Dy2 K1 Ni1 O5 (No. 12) by DFT (r2SCAN) -> mean atomic volume 13.0 Å^3/atom
double perovskite Ca₃TeO₆ by DFT (r2SCAN) -> mean atomic volume 13.0 Å^3/atom
Rh6 Sr1 Tl4 (No. 187) by DFT (r2SCAN) -> mean atomic volume 19.7 Å^3/atom
Ga1 H4 Li1 (No. 63) by DFT (r2SCAN) -> mean atomic volume 11.2 Å^3/atom